First-principles data

Compound	Space group	System	Theory	Remark	Result	experiment
HfNiSi2	Pmn21	-	PET-OMat-S (machine-learned potential)	-	atomic volume 14.2 Å^3/atom	-
Pb4Se3Te	C2/m	-	revPBE	doubtful: it includes the strain energy of another functional's geometry	enthalpy of formation -0.52 eV per atom	-
(1 1 0)-oriented c-boron arsenide surface	-	20.4 Å thick film	r²SCAN	-	theoretical lowest direct band-gap energy E<sub>dir</sub> 1.757 eV	bulk BAs (F-43m): smallest direct gap = 4.12 eV (298 K, ellipsometry)
CaGeSi	R3m, no. 160	-	MACE-MPA-0 (machine-learned potential)	-	bulk modulus B 65 GPa	-
(1 0 0)-oriented LaCu<sub>2</sub>Ge<sub>2</sub> surface	I4/mmm, no. 139	8.4 Å thick film	PBE	doubtful: it includes the strain energy of another functional's geometry	γ<sub>surf</sub> 1.24 J/m^2	-
(1 0 0)-oriented t-zirconia surface	-	9.0 Å thick film	PBE	doubtful: it includes the strain energy of another functional's geometry	γ<sub>surf</sub> 1.33 J/m^2	ZrO2 (tetragonal, P42/nmc): mean surface energy = 0.9 J/m² (powder, nanostructure, surface enthalpy, nanocrystalline, area from XRD crystallite size, oxide melt solution calorimetry)
(0 1 0)-oriented TaNbP<sub>2</sub> surface	Imm2, no. 44	5.0 Å thick film	PET-OMat-S+D3(BJ) (machine-learned potential)	-	γ<sub>surf</sub> 3.36 J/m^2	-
SnPb3O4	I4mm	-	rev-vdW-DF2	-	conduction-band effective mass 0.32 m_0	-
InGaAlSb<sub>3</sub>	Imm2, no. 44	-	LDA	doubtful: it includes the strain energy of another functional's geometry	enthalpy of formation -0.11 eV per atom	-
AlN (aluminum nitride)	-	(110) slab, about 9 Å thick, with indium in place of the outermost aluminum	r²SCAN	-	WF 3.45 eV	-
(0 1 0)-oriented GeSi<sub>2</sub>N<sub>4</sub> surface	P2<sub>1</sub>/m, no. 11	4.4 Å thick film	HSE06@PBE	-	theoretical E<sub>gap</sub> 1.91 eV	-
(1 0 0)-oriented MnP-type zirconium monotelluride surface	Pnma, no. 62	14.8 Å thick film	PBE	-	γ<sub>surf</sub> 1.28 J/m^2	-
Cs<sub>6</sub>O<sub>2</sub>ICl	P-6m2, no. 187	-	LDA	-	atomic volume 33.7 Å^3/atom	-
ReRu	R-3m, no. 166	-	PBEsol+SOC	-	DOS near E<sub>F</sub> (about ±0.2 eV) 0.991 states/eV per atom; Fermi-surface average of v<sub>F</sub> 5.488 10⁵ m/s	-
GeSi<sub>11</sub>	P1, no. 1	As-on-Si substitution (site 4 of 6), substitution level 1/33	PBE	-	substitution energy E<sub>sub</sub> 0.52 eV	-
(0001)-oriented hcp copper surface	-	8.3 Å thick film	LDA	-	γ<sub>surf</sub> 2.18 J/m^2	Cu (Fm-3m): mean surface energy = 1.65 J/m² (solid-vapor)
Fe3Ir4In	Pmmm	-	r²SCAN	-	magnetization M 1.66 μB/atom	-
Ru11Rh	Amm2	neutral H interstitial, 36-atom cell	r²SCAN	-	maximum host-atom displacement 0.036 Å	-
(1 0 0)-oriented CaMg surface	Cmmm, no. 65	3.9 Å thick film	MACE-MPA-0 (machine-learned potential)	-	γ<sub>surf</sub> 0.55 J/m^2	-
ZrTaN2	P-3m1	-	PET-OMat-S (machine-learned potential)	-	atomic volume 11.8 Å^3/atom	-
HfZr<sub>2</sub>TiO<sub>8</sub>	Cmmm, no. 65	neutral O-site vacancy (next to 1 Ti and 2 Zr), 24-atom supercell, elemental reference states	PBE	doubtful: it includes the strain energy of another functional's geometry	formation energy 6.31 eV	-
ZrHf<sub>3</sub>O<sub>8</sub>	P-4m2, no. 115	Nb-on-Hf substitution (site 1 of 2), substitution level 1/6	PW91	doubtful: the moment doesn't fit the electron count, so bands are partly filled on this k-mesh	net spin magnetic moment per cell 0.875 μ_B; largest atomic spin magnetic moment 0.638 μ_B	-
Sb<sub>8</sub>Se<sub>3</sub>S<sub>9</sub>	Pm, no. 6	-	PBE+D3(BJ)	-	conduction-band effective mass 0.42 m_0	-
MgCdI<sub>4</sub>	C2/m, no. 12	-	PBE+D3(BJ)	without LO-TO splitting	highest optical phonon frequency at Γ 231 cm-1	-